DFT results

amorphous mixed oxide of indium, gallium and zinc in the atomic proportions 2:3:1, metal atom (of those within 4 Å) whose 1s level changes most at interstitial H (charge +1)
functional: HSE06 ΔSCF on r2SCAN geometries
remark: not checked against measurements; a learned potential made the glass; without the cell's charged background, about 0.2 eV higher per unit of positive charge; some sites include a lasting rearrangement of the glass
core-level Ga 2p binding-energy shift (relative to its element's mean in the defect-free film, mean over 20 sites where that is Ga): 0.24 eV
core-level Ga 2p binding-energy shift (relative to its element's mean in the defect-free film, lowest of 20 sites where that is Ga): -0.22 eV
core-level Ga 2p binding-energy shift (relative to its element's mean in the defect-free film, highest of 20 sites where that is Ga): 0.67 eV
core-level Ga 2p binding-energy shift (relative to its element's mean in the defect-free film, mean over the 16 sites where it's bonded to 4 O): 0.29 eV
core-level Ga 2p binding-energy shift (relative to its element's mean in the defect-free film, mean over the 3 sites where it's bonded to 5 O): -0.04 eV

amorphous oxide of In and Ga in the atomic ratio 2:1, Ga atom (neighbours O at 1.83, 1.83, 1.90 and 1.92 Å; nearest metal In at 3.22 Å; 2.23 Å from the defect) at interstitial H (charge +1; as a hydroxyl; nearest metals Ga at 2.2 Å, Ga at 2.5 Å, In at 2.7 Å, In at 2.8 Å and Ga at 2.8 Å)
functional: r2SCAN ΔSCF
remark: not checked against measurements; a learned potential made the glass; without the cell's charged background, about 0.2 eV higher per unit of positive charge
core-level Ga 2p binding-energy shift (relative to its element's mean in the defect-free film): 0.27 eV

amorphous mixed oxide of indium, gallium and zinc in the atomic proportions 1:4:1, Ga atom (neighbours O at 1.84, 1.87 and 1.93 Å; H at 1.58 Å; nearest metal In at 3.05 Å; 1.58 Å from the defect) at an O vacancy holding one H (charge +1; as H on metal; the missing O was bonded to 1 In, 2 Ga and 1 Zn; nearest metals Ga at 1.8 Å, In at 2.3 Å, Ga at 2.8 Å, Zn at 2.9 Å and Zn at 3.2 Å)
functional: r2SCAN ΔSCF
remark: not checked against measurements; a learned potential made the glass; without the cell's charged background, about 0.2 eV higher per unit of positive charge
core-level Ga 2p binding-energy shift (relative to its element's mean in the defect-free film): 0.53 eV

amorphous Ga2O3, Ga atom (with a share of the trapped electrons; neighbours O at 1.85, 1.93 and 1.99 Å; nearest metal Ga at 2.47 Å; 1.46 Å from the defect) at an O vacancy with one H 2.4 Å away (charge -1; as H on metal; the missing O was bonded to 4 Ga; the metals nearest to the vacant site are Ga at 1.2 Å, Ga at 1.5 Å, Ga at 3.2 Å, Ga at 3.4 Å and Ga at 3.4 Å)
functional: r2SCAN ΔSCF
remark: not checked against measurements; a learned potential made the glass; metals trap two of the electrons; without the cell's charged background, about 0.2 eV higher per unit of positive charge
core-level Ga 2p binding-energy shift (relative to its element's mean in the defect-free film): -0.12 eV

amorphous oxide of Ga and Zn in the atomic ratio 1:1, Ga atom (neighbours O at 1.83, 1.93, 1.95, 1.95 and 2.12 Å; nearest metal Zn at 3.12 Å), melt-quench model no. 3, without defects
functional: r2SCAN ΔSCF
remark: not checked against measurements; a learned potential made the glass
core-level Ga 2p binding-energy shift (relative to its element's mean in the defect-free film): -0.14 eV

amorphous oxide of In and Ga in the atomic ratio 1:5, Ga atom (neighbours O at 1.84, 1.85 and 1.89 Å; H at 1.57 Å; nearest metal Ga at 2.95 Å; 1.57 Å from the defect) at an O vacancy holding one H (charge -1; as H on metal; the missing O was bonded to 3 Ga; nearest metals Ga at 1.4 Å, Ga at 1.9 Å, Ga at 2.0 Å, Ga at 3.2 Å and Ga at 3.5 Å)
functional: HSE06 ΔSCF on r2SCAN geometries
remark: not checked against measurements; a learned potential made the glass; metals trap two of the electrons, and in HSE06 such forms are almost never as stable as charge +1; without the cell's charged background, about 0.2 eV higher per unit of positive charge
core-level Ga 2p binding-energy shift (relative to its element's mean in the defect-free film): -0.48 eV

amorphous Ga-Zn oxide (Ga:Zn = 5:1), Ga atom (neighbours O at 1.87, 1.95, 2.00 and 2.02 Å; H at 1.69 Å; nearest metal Ga at 2.99 Å; 1.69 Å from the defect) at an O vacancy holding two H (charge 0; as two H on metals; the missing O was bonded to 2 Ga and 1 Zn; nearest metals Ga at 1.7 Å, Ga at 1.9 Å, Zn at 2.0 Å, Ga at 3.0 Å and Ga at 3.2 Å)
functional: LAK ΔSCF on r2SCAN geometries
remark: not checked against measurements; a learned potential made the glass
core-level Ga 2p binding-energy shift (relative to its element's mean in the defect-free film): -0.36 eV

amorphous InGaZnO4 of low density (4.75 g/cm³), nearest metal to an H on metal at an O vacancy holding two H (charge 0)
functional: LAK ΔSCF on r2SCAN geometries
remark: not checked against measurements; a learned potential made the glass; some sites include a lasting rearrangement of the glass
core-level Ga 2p binding-energy shift (relative to its element's mean in the defect-free film, mean over 8 sites where that is Ga): 0.01 eV
core-level Ga 2p binding-energy shift (relative to its element's mean in the defect-free film, lowest of 8 sites where that is Ga): -0.22 eV
core-level Ga 2p binding-energy shift (relative to its element's mean in the defect-free film, highest of 8 sites where that is Ga): 0.29 eV
scatter (1σ) of the core-level Ga 2p binding-energy shift (over 8 sites where that is Ga): 0.19 eV
core-level In 3d binding-energy shift (relative to its element's mean in the defect-free film, mean over 6 sites where that is In): 0.15 eV
core-level In 3d binding-energy shift (relative to its element's mean in the defect-free film, lowest of 6 sites where that is In): -0.12 eV

amorphous HfO2 on amorphous InGaZnO4, Ga atom (bonded to 4 O at 1.82 to 1.92 Å; 3.4 Å from the defect's centre; 4.1 Å into the amorphous InGaZnO4 from the interface) at an O vacancy (charge +2; 2.4 Å into the amorphous InGaZnO4 from the interface) in a stack
functional: PBEsol ΔSCF on HSE06 geometries
remark: atoms' shifts narrowly missed their lab check; one small model of the interface; includes a wider rearrangement of the stack; atoms move off their sites
core-level Ga 2p binding-energy shift (relative to the mean line inside the amorphous InGaZnO4 without the defect): 0.47 eV
initial-state part of the Ga 2p shift (relative to the mean line inside the amorphous InGaZnO4 without the defect): 0.48 eV
final-state (screening) part of the Ga 2p shift (relative to the mean line inside the amorphous InGaZnO4 without the defect): -0.01 eV

amorphous Al2O3 on amorphous InGaZn4O7, Ga atom (bonded to 3 O at 1.88 to 2.06 Å and 1 Zn at 2.38 Å; 1.7 Å from the defect's centre; 2.2 Å into the amorphous InGaZn4O7 from the interface) at an O vacancy (charge 0; 1.0 Å into the amorphous InGaZn4O7 from the interface) in a stack
functional: HSE06 ΔSCF
remark: atoms' shifts narrowly missed their lab check; one small model of the interface; includes a wider rearrangement of the stack; atoms move off their sites
core-level Ga 2p binding-energy shift (relative to the mean line inside the amorphous InGaZn4O7 without the defect): -0.49 eV

amorphous Ga-Zn oxide (Ga:Zn = 2:1), metal atom (of those within 4 Å) whose 1s level changes most at interstitial H (charge +1)
functional: LAK ΔSCF on r2SCAN geometries
remark: not checked against measurements; a learned potential made the glass; without the cell's charged background, about 0.2 eV higher per unit of positive charge; some sites include a lasting rearrangement of the glass
core-level Ga 2p binding-energy shift (relative to its element's mean in the defect-free film, mean over 19 sites where that is Ga): 0.21 eV
core-level Ga 2p binding-energy shift (relative to its element's mean in the defect-free film, lowest of 19 sites where that is Ga): -0.47 eV
core-level Ga 2p binding-energy shift (relative to its element's mean in the defect-free film, highest of 19 sites where that is Ga): 0.75 eV
core-level Ga 2p binding-energy shift (relative to its element's mean in the defect-free film, mean over the 14 sites where it's bonded to 4 O): 0.25 eV
core-level Ga 2p binding-energy shift (relative to its element's mean in the defect-free film, mean over the 4 sites where it's bonded to 5 O): 0.26 eV
core-level Zn 2p binding-energy shift (relative to its element's mean in the defect-free film, mean over 13 sites where that is Zn): 0.25 eV

amorphous mixed oxide of indium, gallium and zinc in the atomic proportions 4:1:1, random atom, in the absence of defects
functional: HSE06 ΔSCF on r2SCAN geometries
remark: not checked against measurements; a learned potential made the glass
core-level Ga 2p binding-energy shift (relative to its element's mean in the defect-free film, mean over 14 sites): 0.01 eV
core-level Ga 2p binding-energy shift (relative to its element's mean in the defect-free film, lowest of 14 sites): -0.37 eV
core-level Ga 2p binding-energy shift (relative to its element's mean in the defect-free film, highest of 14 sites): 0.35 eV
scatter (1σ) of the core-level Ga 2p binding-energy shift (over 14 sites): 0.19 eV
core-level Ga 2p binding-energy shift (relative to its element's mean in the defect-free film, mean over the 8 sites where it's bonded to 4 O): 0.03 eV
core-level Ga 2p binding-energy shift (relative to its element's mean in the defect-free film, mean over the 5 sites where it's bonded to 5 O): -0.01 eV